Relaxed structures from a DFT study of interstitial Zn at the As core of the Lomer edge dislocation in GaAs (F-43m)

They can include metastable forms and reference structures, such as a clean host or a free molecule. Learned potentials proposed many of the starting structures, and made any amorphous part.

The defect in the dipole's cell (As280Ga280Zn, charge -2), relaxed in r2SCAN:
561
Lattice="19.9079 -20.1493 -2.0116 19.9108 20.1493 1.9971 0 0 16.0337" pbc="T T T"
Ga 20.029 -17.987 -0.019
As 18.155 -16.488 -0.018
As 22.108 -16.546 -0.014
Ga 24.455 -12.26 -0.011
Ga 16.55 -12.169 -0.004
Ga 20.459 -12.246 -0.01
Ga 12.629 -12.03 0.001
As 18.532 -10.773 -0.007
As 22.464 -10.804 -0.011
As 26.522 -10.849 -0.011
As 10.614 -10.718 -0.001
As 14.632 -10.717 -0.004
Ga 8.637 -6.704 -0.003
Ga 12.592 -6.704 -0.005
Ga 16.486 -6.592 -0.008
Ga 20.352 -6.49 -0.012
Ga 24.374 -6.455 -0.011
Ga 28.498 -6.317 -0.019
Ga 32.551 -6.317 -0.019
As 10.614 -5.383 -0.005
As 6.735 -5.248 -0.005
As 14.494 -5.249 -0.007
As 18.334 -5.055 -0.009
As 22.291 -5.036 -0.012
As 26.337 -4.959 -0.002
As 34.712 -4.959 -0.004
As 30.524 -4.788 -0.004
Ga 9.4 -1.252 -0.005
Ga 11.831 -1.252 -0.005
Ga 5.579 -0.829 -0.002
Ga 15.651 -0.829 -0.007
Ga 1.582 -0.744 0
Ga 19.649 -0.744 -0.006
Ga 23.676 -0.697 -0.001
Ga 37.374 -0.697 -0.006
Ga 27.742 -0.642 0.033
Ga 33.309 -0.642 0.033
As 19.751 -19.385 1.996
Ga 18.334 -15.086 1.996
Ga 22.299 -15.125 1.995
As 20.363 -13.663 1.996
As 24.377 -13.715 1.994
As 16.484 -13.547 1.999
Ga 10.615 -9.371 2.001
Ga 14.62 -9.368 1.999
Ga 18.527 -9.379 1.997
Ga 22.459 -9.36 1.993
Ga 26.517 -9.35 1.993
Ga 30.524 -9.342 1.994
As 8.61 -8.048 2.001
As 12.619 -8.047 1.999
As 16.567 -7.96 1.998
As 20.459 -7.911 1.995
As 24.456 -7.917 1.993
As 28.513 -7.816 1.997
Ga 10.615 -4.048 1.999
Ga 6.856 -3.887 1.998
Ga 14.375 -3.888 1.997
Ga 18.122 -3.642 1.995
Ga 22.068 -3.608 1.99
Ga 26.161 -3.487 1.998
Ga 34.888 -3.486 1.996
Zn 30.515 -3.31 1.997
As 8.794 -2.529 1.998
As 12.436 -2.53 1.998
As 5.151 -2.221 2.004
As 16.079 -2.221 1.999
As 19.988 -2.149 2.001
As 23.959 -2.114 2.004
As 37.09 -2.114 1.999
Ga 8.213 1.919 1.998
Ga 13.018 1.919 1.995
Ga 4.111 2.11 1.997
Ga 17.121 2.11 1.991
Ga 21.111 2.162 1.985
Ga 25.023 2.231 1.976
Ga 36.029 2.232 1.971
Ga 28.747 2.582 2.016
Ga 32.303 2.582 2.015
As 10.615 3.133 1.996
As 6.282 3.486 1.998
As 14.95 3.485 1.995
As 19.032 3.603 1.992
As 22.985 3.661 1.987
As 26.741 3.89 1.99
As 34.309 3.89 1.988
As 30.525 4.148 2.043
Ga 8.611 7.757 1.998
Ga 12.621 7.757 1.997
Ga 16.685 7.889 1.997
Ga 20.681 7.903 1.994
Ga 24.59 7.98 1.997
Ga 28.511 8.119 2
As 10.616 9.289 2
As 14.618 9.3 1.998
As 18.676 9.345 1.996
As 22.608 9.377 1.995
As 26.508 9.432 1.996
Ga 24.654 13.558 1.993
Ga 16.767 13.694 1.997
Ga 20.788 13.659 1.993
As 18.85 15.113 1.993
As 22.806 15.094 1.994
As 28.077 -1.954 2.069
As 32.97 -1.954 2.068
As 30.524 -4.799 3.945
Ga 20.03 -17.987 4.011
As 18.157 -16.487 4.011
As 22.108 -16.546 4.004
Ga 24.455 -12.259 3.999
Ga 16.55 -12.169 4.001
Ga 20.459 -12.245 4.002
Ga 12.629 -12.029 4
As 18.532 -10.772 4.002
As 22.463 -10.803 4
As 26.522 -10.847 3.997
As 10.614 -10.717 4.003
As 14.632 -10.716 4.002
Ga 8.638 -6.704 4.005
Ga 12.592 -6.703 4.003
Ga 16.484 -6.591 4.003
Ga 20.348 -6.489 4
Ga 24.366 -6.457 3.997
Ga 28.485 -6.305 4.015
Ga 32.564 -6.304 4.013
As 10.614 -5.383 4.004
As 6.737 -5.247 4.005
As 14.492 -5.248 4.004
As 18.329 -5.054 4.002
As 22.283 -5.031 4.001
As 26.315 -4.955 4
As 34.734 -4.955 3.997
Ga 9.404 -1.261 4.004
Ga 11.826 -1.262 4.004
Ga 5.622 -0.831 4.006
Ga 15.608 -0.831 4.002
Ga 1.686 -0.749 4.007
Ga 19.546 -0.749 4.001
Ga 23.436 -0.719 3.995
Ga 37.615 -0.719 3.989
Ga 27.247 -0.566 3.998
Ga 33.803 -0.566 3.994
As 7.795 0.536 4.005
As 13.435 0.536 4.002
As 3.778 0.706 4.007
As 17.453 0.706 4.001
As 21.389 0.765 4
As 25.21 0.848 3.997
As 35.84 0.848 3.992
As 28.814 1.208 4.006
As 32.236 1.206 4.005
Ga 10.616 4.663 4.003
Ga 6.431 4.931 4.005
Ga 14.801 4.93 4.002
Ga 18.841 5.024 4.001
Ga 22.806 5.063 4
Ga 26.664 5.255 4
Ga 34.386 5.255 3.997
Ga 30.525 5.505 4.001
As 8.593 6.248 4.003
As 12.638 6.248 4.002
As 16.763 6.434 4.002
As 20.777 6.486 4.001
As 24.655 6.602 4
As 28.516 6.778 4
As 32.534 6.778 3.998
Ga 14.623 10.799 4.003
Ga 18.682 10.789 4.001
Ga 22.613 10.771 3.999
Ga 26.52 10.781 3.999
As 16.685 12.232 4.001
As 20.681 12.238 4
As 24.573 12.189 3.998
As 12.627 12.333 4.008
Ga 19.074 16.541 3.996
Ga 23.019 16.507 3.998
As 21.153 18 4.004
Ga 30.524 -0.554 4.162
Ga 30.525 -2.853 5.506
As 19.613 -19.395 6.006
Ga 18.335 -15.085 6.015
Ga 22.297 -15.125 6.009
As 20.362 -13.662 6.01
As 24.375 -13.715 6.005
As 16.492 -13.538 6.011
Ga 10.615 -9.372 6.006
Ga 14.619 -9.369 6.007
Ga 18.525 -9.38 6.007
Ga 22.458 -9.36 6.005
Ga 26.514 -9.353 6.004
Ga 30.524 -9.343 5.995
As 8.611 -8.048 6.009
As 12.618 -8.047 6.008
As 16.566 -7.961 6.008
As 20.457 -7.911 6.006
As 24.454 -7.917 6.003
As 28.508 -7.826 6.005
Ga 10.615 -4.05 6.01
Ga 6.858 -3.889 6.013
Ga 14.372 -3.889 6.011
Ga 18.114 -3.644 6.009
Ga 22.047 -3.611 6.013
Ga 26.085 -3.521 6.014
Ga 34.966 -3.521 6.012
As 8.795 -2.53 6.011
As 12.434 -2.531 6.011
As 5.156 -2.221 6.01
As 16.074 -2.221 6.005
As 19.975 -2.149 6.003
As 23.929 -2.11 5.997
As 37.121 -2.109 5.991
As 27.953 -1.954 5.966
As 33.099 -1.953 5.964
Ga 8.213 1.919 6.012
Ga 13.018 1.919 6.009
Ga 4.111 2.11 6.017
Ga 17.12 2.11 6.01
Ga 21.11 2.162 6.015
Ga 25.02 2.233 6.019
Ga 36.03 2.233 6.013
Ga 28.738 2.589 5.988
Ga 32.31 2.588 5.986
As 10.615 3.133 6.01
As 6.282 3.486 6.011
As 14.949 3.485 6.008
As 19.031 3.603 6.01
As 22.982 3.662 6.015
As 26.735 3.897 6.014
As 34.314 3.895 6.012
As 30.524 4.146 5.958
Ga 8.61 7.758 6.008
Ga 12.622 7.758 6.007
Ga 16.685 7.89 6.007
Ga 20.681 7.904 6.007
Ga 24.59 7.981 6.003
Ga 28.511 8.12 5.999
As 10.616 9.288 6.006
As 14.618 9.302 6.007
As 18.676 9.346 6.007
As 22.608 9.378 6.004
As 26.508 9.433 6.003
Ga 24.657 13.558 6.003
Ga 16.775 13.692 6.005
Ga 20.792 13.661 6.005
As 18.858 15.118 6.007
As 22.811 15.095 6.005
As 30.525 -4.668 7.795
Ga 19.984 -17.998 8.013
As 22.077 -16.556 8.009
As 18.107 -16.506 8.014
Ga 24.452 -12.261 8.009
Ga 16.549 -12.165 8.015
Ga 20.458 -12.244 8.014
Ga 12.622 -12.036 7.999
As 26.519 -10.852 8.005
As 18.531 -10.77 8.014
As 22.462 -10.803 8.01
As 10.615 -10.717 8.01
As 14.626 -10.72 8.008
Ga 8.639 -6.707 8.016
Ga 12.591 -6.707 8.014
Ga 16.483 -6.595 8.016
Ga 20.348 -6.491 8.014
Ga 24.366 -6.463 8.013
Ga 28.534 -6.266 7.978
Ga 32.515 -6.266 7.977
As 10.614 -5.385 8.015
As 6.738 -5.25 8.017
As 14.492 -5.25 8.015
As 18.329 -5.057 8.013
As 22.286 -5.037 8.014
As 26.325 -4.97 8.007
As 34.724 -4.971 8.005
Ga 9.4 -1.252 8.014
Ga 11.83 -1.253 8.015
Ga 5.582 -0.829 8.016
Ga 15.648 -0.828 8.011
Ga 1.588 -0.743 8.017
Ga 19.642 -0.743 8.01
Ga 23.663 -0.695 8.006
Ga 37.388 -0.695 8.001
Ga 27.707 -0.623 8.003
Ga 33.346 -0.623 8
As 7.771 0.532 8.014
As 13.459 0.532 8.011
As 3.719 0.7 8.016
As 17.511 0.7 8.01
As 21.526 0.754 8.01
As 25.539 0.839 8.014
As 35.512 0.84 8.008
As 29.271 1.285 8.006
As 31.778 1.284 8.004
Ga 10.616 4.663 8.015
Ga 6.429 4.931 8.017
Ga 14.803 4.931 8.013
Ga 18.843 5.024 8.015
Ga 22.806 5.064 8.019
Ga 26.655 5.273 8.006
Ga 34.395 5.272 8.003
Ga 30.525 5.479 7.955
As 8.593 6.247 8.013
As 12.639 6.247 8.012
As 16.764 6.434 8.012
As 20.778 6.487 8.015
As 24.647 6.612 8.012
As 28.524 6.772 7.993
As 32.526 6.772 7.991
Ga 14.627 10.796 8.013
Ga 18.683 10.789 8.012
Ga 22.615 10.77 8.01
Ga 26.521 10.78 8.007
As 16.686 12.232 8.011
As 20.683 12.238 8.011
As 24.575 12.189 8.009
As 12.632 12.324 8.015
Ga 19.095 16.539 8.018
Ga 23.027 16.505 8.013
As 21.166 18.001 8.007
Ga 30.525 -3.396 9.916
As 19.584 -19.402 10.014
Ga 18.315 -15.096 10.016
Ga 22.284 -15.132 10.013
As 20.348 -13.67 10.014
As 24.366 -13.721 10.01
As 16.476 -13.545 10.016
Ga 10.615 -9.379 10.019
Ga 14.613 -9.378 10.018
Ga 18.526 -9.378 10.018
Ga 22.458 -9.361 10.015
Ga 26.519 -9.348 10
Ga 30.524 -9.344 10.001
As 8.613 -8.051 10.02
As 12.616 -8.051 10.018
As 16.561 -7.967 10.018
As 20.459 -7.911 10.018
As 24.456 -7.919 10.015
As 28.517 -7.814 9.978
Ga 10.615 -4.048 10.018
Ga 6.851 -3.884 10.019
Ga 14.38 -3.884 10.018
Ga 18.141 -3.638 10.015
Ga 22.106 -3.598 10.012
Ga 26.199 -3.51 10.003
Ga 34.851 -3.511 10.001
As 8.793 -2.528 10.018
As 12.437 -2.529 10.018
As 5.137 -2.223 10.019
As 16.092 -2.223 10.014
As 20.019 -2.151 10.013
As 24.023 -2.113 10.009
As 37.026 -2.113 10.004
As 28.193 -2.02 9.997
As 32.857 -2.02 9.995
Ga 8.2 1.916 10.019
Ga 13.031 1.916 10.016
Ga 4.084 2.105 10.022
Ga 17.148 2.105 10.015
Ga 21.155 2.151 10.017
Ga 25.088 2.207 10.022
Ga 35.963 2.207 10.016
Ga 28.792 2.639 10
Ga 32.257 2.638 9.999
As 10.615 3.127 10.017
As 6.264 3.481 10.018
As 14.966 3.48 10.015
As 19.063 3.593 10.015
As 23.032 3.643 10.018
As 26.765 3.901 10.011
As 34.284 3.9 10.008
As 30.525 4.239 10.001
Ga 8.611 7.757 10.017
Ga 12.622 7.757 10.015
Ga 16.688 7.888 10.017
Ga 20.683 7.905 10.019
Ga 24.591 7.985 10.016
Ga 28.518 8.113 9.998
As 10.616 9.289 10.012
As 14.621 9.297 10.014
As 18.678 9.345 10.017
As 22.608 9.38 10.016
As 26.514 9.429 10.008
Ga 24.658 13.555 10.017
Ga 16.775 13.685 10.021
Ga 20.792 13.658 10.019
As 18.855 15.112 10.019
As 22.811 15.092 10.016
Ga 19.982 -17.999 12.017
As 22.075 -16.557 12.016
As 18.103 -16.51 12.016
Ga 24.454 -12.26 12.01
Ga 16.547 -12.168 12.019
Ga 20.458 -12.246 12.014
Ga 12.622 -12.038 12.036
As 18.53 -10.774 12.018
As 22.462 -10.805 12.015
As 26.523 -10.848 12.006
As 10.615 -10.718 12.028
As 14.625 -10.722 12.026
Ga 8.637 -6.705 12.023
Ga 12.592 -6.704 12.021
Ga 16.488 -6.591 12.019
Ga 20.358 -6.483 12.018
Ga 24.375 -6.455 12.016
Ga 28.474 -6.347 12.001
Ga 32.575 -6.348 12
As 10.614 -5.384 12.022
As 6.735 -5.248 12.023
As 14.495 -5.248 12.021
As 18.337 -5.054 12.018
As 22.3 -5.028 12.018
As 26.343 -4.96 12.013
As 34.706 -4.96 12.011
As 30.525 -4.82 11.974
Ga 9.399 -1.25 12.021
Ga 11.831 -1.251 12.022
Ga 5.57 -0.829 12.023
Ga 15.66 -0.828 12.019
Ga 1.565 -0.745 12.025
Ga 19.666 -0.745 12.019
Ga 23.703 -0.701 12.018
Ga 37.347 -0.701 12.013
Ga 27.799 -0.643 12.017
Ga 33.251 -0.643 12.015
As 7.763 0.53 12.022
As 13.466 0.53 12.019
As 3.702 0.697 12.024
As 17.527 0.697 12.018
As 21.554 0.747 12.018
As 25.594 0.816 12.018
As 35.456 0.816 12.013
As 29.278 1.315 12.016
As 31.771 1.315 12.015
Ga 10.616 4.66 12.02
Ga 6.423 4.928 12.022
Ga 14.809 4.928 12.018
Ga 18.856 5.018 12.019
Ga 22.825 5.053 12.02
Ga 26.678 5.268 12.017
Ga 34.373 5.267 12.015
Ga 30.525 5.53 12.015
As 8.59 6.244 12.019
As 12.641 6.244 12.018
As 16.773 6.428 12.018
As 20.792 6.479 12.019
As 24.663 6.604 12.017
As 28.517 6.797 12.016
As 32.533 6.797 12.014
Ga 14.622 10.8 12.01
Ga 18.682 10.788 12.022
Ga 22.614 10.772 12.02
Ga 26.527 10.771 12.018
As 16.685 12.23 12.023
As 20.681 12.238 12.022
As 24.579 12.182 12.019
As 12.624 12.335 11.989
Ga 23 16.511 12.018
Ga 19.035 16.552 12.018
As 21.122 17.998 12.016
As 19.606 -19.397 14.022
Ga 18.334 -15.087 14.013
Ga 22.298 -15.125 14.015
As 20.362 -13.664 14.016
As 24.376 -13.714 14.015
As 16.49 -13.541 14.022
Ga 10.615 -9.373 14.03
Ga 14.62 -9.369 14.026
Ga 18.526 -9.381 14.021
Ga 22.46 -9.36 14.018
Ga 26.512 -9.36 14.014
Ga 30.524 -9.356 14.012
As 8.61 -8.049 14.027
As 12.619 -8.048 14.026
As 16.567 -7.962 14.023
As 20.459 -7.913 14.019
As 24.459 -7.916 14.018
As 28.509 -7.837 14.016
Ga 10.615 -4.047 14.025
Ga 6.85 -3.883 14.025
Ga 14.381 -3.883 14.024
Ga 18.143 -3.638 14.022
Ga 22.111 -3.596 14.023
Ga 26.209 -3.514 14.025
Ga 34.841 -3.514 14.023
Ga 30.525 -3.373 14.007
As 8.793 -2.527 14.025
As 12.437 -2.529 14.025
As 5.136 -2.224 14.028
As 16.094 -2.223 14.023
As 20.022 -2.152 14.024
As 24.03 -2.114 14.026
As 37.018 -2.114 14.021
As 28.199 -2.018 14.036
As 32.851 -2.017 14.035
Ga 8.199 1.916 14.025
Ga 13.032 1.916 14.022
Ga 4.082 2.104 14.027
Ga 17.149 2.104 14.021
Ga 21.158 2.15 14.02
Ga 25.095 2.199 14.021
Ga 35.956 2.2 14.015
Ga 28.792 2.64 14.032
Ga 32.258 2.64 14.031
As 10.615 3.127 14.023
As 6.264 3.481 14.025
As 14.967 3.48 14.022
As 19.064 3.593 14.022
As 23.037 3.639 14.021
As 26.765 3.9 14.024
As 34.285 3.9 14.021
As 30.525 4.24 14.029
Ga 8.61 7.757 14.02
Ga 12.622 7.757 14.019
Ga 16.686 7.889 14.018
Ga 20.683 7.903 14.019
Ga 24.593 7.982 14.02
Ga 28.518 8.111 14.035
As 10.616 9.287 14.016
As 14.617 9.301 14.015
As 18.677 9.343 14.023
As 22.61 9.376 14.02
As 26.514 9.427 14.026
Ga 24.653 13.559 14.02
Ga 16.767 13.694 14.024
Ga 20.782 13.666 14.023
As 18.84 15.122 14.023
As 22.803 15.095 14.021
As 7.769 0.532 16.03
As 13.46 0.532 16.027
As 3.715 0.699 16.032
As 17.515 0.7 16.026
As 21.533 0.752 16.026
As 25.559 0.829 16.027
As 35.492 0.83 16.021
As 29.275 1.288 16.026
As 31.776 1.289 16.025
Ga 10.616 4.663 16.024
Ga 6.429 4.931 16.027
Ga 14.802 4.931 16.024
Ga 18.842 5.024 16.021
Ga 22.806 5.062 16.017
Ga 26.658 5.268 16.032
Ga 34.393 5.268 16.03
As 8.593 6.249 16.025
As 12.638 6.248 16.024
As 16.763 6.435 16.023
As 20.778 6.485 16.021
As 24.65 6.608 16.023
As 28.524 6.771 16.04
As 32.526 6.771 16.039
Ga 14.629 10.789 16.024
Ga 18.68 10.789 16.026
Ga 22.614 10.769 16.024
Ga 26.521 10.78 16.026
As 16.682 12.232 16.027
As 20.681 12.236 16.023
As 24.573 12.188 16.023
As 12.631 12.313 16.027
Ga 22.998 16.511 16.025
Ga 19.03 16.553 16.028
As 21.119 17.998 16.027
Ga 30.526 5.477 16.077
